Simulation summary

CaMg5Sc4 [P4/mmm], La substituting for Sc (next to 8 Mg and 6 Sc), 1 in 16 / HSE06 / ΔE_sub: 0.04 eV